Simulation summary

transition state of the gas-phase abstraction Nb(N(CH3)2)5 + CH3 → Nb(CH3NCH2)(N(CH3)2)4 + CH4, S = 1/2 pathway by ωB97X-D3(BJ) → modulus of the imaginary frequency ω‡ 1378 cm-1, total Hirshfeld charge of the reactant 1 fragment 0.06 e, excess of spin-up over spin-down electrons on the first reactant's atoms 0.43
ordered Hf0.5Zr0.5O2 (Pc), O-site vacancy next to Y on the Zr site (VO–YZr), polar orthorhombic phase, Hf and Zr in alternate (001) planes, charge +2, spin 1/2, on the O site with 1 Hf and 2 Zr at a mean 2.11 Å, about C1 symmetry, nucleus: Zr with 7 O at 2.02 to 2.27 Å, 3.07 Å from the atom with the most spin by r2SCAN on HSE06 geometries (remark: the isotropic part is numerically unsure by about 3 MHz; the isotropic part lacks core polarization; in a test radical the isotropic part was over 25% off the all-electron value) → a_iso(⁹¹Zr) 3.19 MHz
reaction Ir(EtCp)(chd)* → Ir(cyclo[C(CHCH3)CHCHCHCH])(chd)* + H* on Ir(111) precovered with 3.7 NH per nm², 1.61 nm² cell, chd: 1,3-cyclohexadiene by harmonic transition-state theory on r2SCAN+rVV10//rev-vdW-DF2 (remark: the same calculation in rev-vdW-DF2 missed its lab check on clean surfaces' barriers; the layer has a lower arrangement that the search missed; the search may have missed a lower arrangement of the layer; any barrier to entering the layer is left out; may be too fast, as any rise to the separated fragments isn't counted) → log₁₀ of the reaction probability per gas-surface collision at 300 °C, without blocking by the layer -3.2
dimolybdenum carbide (Pbcn), O trapped at a vacancy of Mo, O coordination: 5 Mo + 2 C by DFT-r2SCAN → nearest O–Mo separation 2.08 angstrom, nearest O–C separation 2.49 angstrom, distance from O to the nearest ideal Mo lattice site (vacant) 2.05 angstrom